Calculated properties

- CsAuBr₆ in R-3: PBEsol+D3(BJ) (remark: doubtful) hole effective mass mh* harmonically averaged over directions 1.900 m_0